{"formula": "monoclinic HfO2(-111) hydroxylated to 2.3 bridged and 2.3 terminal OH groups/nm²", "case": "surface Hf atom (bonded to 6 O, and to C and Zn of the adsorbate; 1.6 Å below the adsorbate-free surface's top heavy atom) beside intact adsorbed ZnMe2, coverage 0.76 per nm²", "xc": "PBEsol ΔSCF on r2SCAN+rVV10 geometries", "remark": "its lab check passed, but had no case like this; its calibration, in a metal, may not carry over; less sure for a transition metal in a compound", "Hf 4f7/2 BE (vs. E_vac of the adsorbate-free surface, one-point calibration to experiment) [eV]": 21.14}
{"formula": "amorphous Si2N2O with 1.7 NH2, 3.4 OH and 3.4 NH per nm²", "case": "band of the antisymmetric Si-N stretch of NH bonded to two Si (mixed with the Si-N stretch of NH2 bonded to Si; 3 modes per cell), 1.2 nm² cell", "xc": "rev-vdW-DF2", "remark": "not checked against measurements; one small patch, and a learned potential made the glass", "I_IR per cell (E ⊥ surface) [km/mol]": 71}